DFT results

- bare anatase TiO2(001), surface Ti atom (bonded to 5 O; 0.6 Å below the surface's top heavy atom; one of 9 alike): r²SCAN on r²SCAN+rVV10 geometries (remark: the real surface's full reconstruction is left out) Bader charge of Ti (ground state) 2.26 e
- the reaction Ta(CH3O)2* + H* → Ta(CH3O)* + CH3OH* on Al-terminated Al3Ta(110): r²SCAN+rVV10//rev-vdW-DF2 (remark: this method puts whole depositions too far uphill) reaction energy (each species adsorbed separately) 1.03 eV
- bare Cu(111), surface Cu atom (bonded to 9 Cu, and to Mg of the adsorbate; level with the adsorbate-free surface's top heavy atom; one of 4 alike) beside intact adsorbed MgCp2, coverage 1.14 per nm²: r²SCAN ΔSCF on r²SCAN+rVV10 geometries (remark: its lab check passed, but had no case like this; partly dissociated, with a bond stretched by over 18%; at best metastable, as a reacted form is lower) core-level Cu 2p3/2 binding energy (from the Fermi level, calibrated to one measured line) 932.58 eV, core-level Cu 2p3/2 binding-energy shift (relative to the substrate's own line) -0.22 eV, initial-state part of the Cu 2p3/2 shift (relative to the substrate's own line) -0.29 eV, final-state (screening) part of the Cu 2p3/2 shift (relative to the substrate's own line) 0.07 eV
- amorphous indium gallium zinc oxide with an atomic ratio of In:Ga:Zn = 1:3:6, Zn atom (bonded to 4 O; 3.86 Å from the defect) at an O vacancy (charge +2; the missing O was bonded to 4 Zn; nearest metals Zn at 2.2 Å, Zn at 2.3 Å, Zn at 2.5 Å, Zn at 2.6 Å and Zn at 2.7 Å): r2SCAN (remark: such values missed their lab check; a learned potential made the glass) quadrupole coupling C_Q of ⁶⁷Zn 26.4 MHz, field-gradient asymmetry η 0.05
- amorphous InGaZnO4 surface at a coverage of 6.9 OH per nm², reacted B2H6 (split into B2H5 (on O) and H (on Ga)), θ = 0.86 nm⁻²: r²SCAN on r²SCAN+rVV10 geometries (remark: one small patch, and a learned potential made the glass; the surface is metastable, as it has a lower form; other products may be lower) shift of the vacuum level by the adsorbate (relative to the adsorbate-free surface) 0.08 eV
- ruthenium metal (Ru) (space group Fm-3m), substitutional Ta solute on the Ru site at a coherent (111) twin boundary: PBEsol on r²SCAN geometries (remark: not checked against measurements) segregation energy (on the site nearest the fault plane, negative if bound) 0.086 eV, segregation energy (on the lowest site near the fault, negative if bound) -0.057 eV
- the gas-phase dissociative electron attachment e⁻ + Si(NH2)(OMe)2 → Si(NH2)(OMe)⁻ + OCH3: r²SCAN-D4//ωB97X-D3(BJ) (remark: not checked against measurements) thermochemical threshold energy at 0 K 3.18 eV
- interstitial H near the interface of HfO2/SiO2 on Si0.75Ge0.25(001) strained to Si, 0.6 Å into the amorphous SiO2 from interface 4, the lower (001) face of Si0.75Ge0.25 against SiO2, bonded to 2 Si at charge +1, bonded to 1 Si at charge -1: HISS (remark: one site in one model; a lower state of another sort isn't counted; its depth differs with its charge; the same calculation in HSE06 missed its lab check) effective correlation energy U (charge 0) 0.73 eV
- gaseous Ag(PH3)⁺, singlet, cation of: (phosphine)silver: ωB97X-D3(BJ) Hirshfeld charge on the Ag atom 0.61 e, Hirshfeld charge on the phosphine ligand 0.39 e
- Si-doped monoclinic HfO2 (P21/c) with 9.38% of cation sites substituted, zero external stress, random alloy modelled by one Hf29Si3O64 SQS: r²SCAN+rVV10 (remark: not checked against measurements; the monoclinic phase is strongly distorted) shortest edge of the pseudocubic cell 5.051 Å, middle edge of the pseudocubic cell 5.057 Å, longest edge of the pseudocubic cell 5.330 Å
- aqueous-phase B–O bond scission by H2O in the B(OH)2–OSi(OH)3 cluster model of borosilicate glass, associative reaction in pure water with 3 more waters included explicitly: B3LYP-D4/C-PCM (remark: this method missed its lab check) Gibbs energy rise at 25 °C (between the two points that set ωB97M-V's barrier) 45.2 kJ/mol
- polar orthorhombic Hf0.5Zr0.5O2 with Ce substituting for 6.25% of the cations, (111) epitaxial film, +2% biaxial strain, alloy modeled by one Hf15Zr15Ce2O64 SQS: r2SCAN (remark: not checked against measurements) lattice constant a 5.333 Å, lattice constant b 5.125 Å, lattice constant c 5.140 Å